Calculated properties

The point defect As_S (next to 3 Zr) in HfS2Se2Zr (space group #156) (sublattice concentration 1/8) was studied in PBE+D3(BJ) (remark: doubtful), where its net spin moment of the cell equals 0.310 μB and its largest spin moment on one atom equals 0.043 μB.